With r2SCAN+rVV10, we obtain for Ca6 Rb2 Sr1 (space group P-3m1) (remark: the magnetic order is undecided) a net magnetic moment of 0.00 μB per atom.
With r²SCAN, we obtain for Fe2 Pd1 (space group P6_3/mmc) a net magnetic moment of 1.96 μB per atom.